DFT results

CHCCH adsorbed on the Rh(211) surface by rev-vdW-DF2 → shortest bond from adsorbate C to surface Rh 2.01 Å, longest C-H bond length within the adsorbate 1.11 Å, longest C-C bond length within the adsorbate 1.43 Å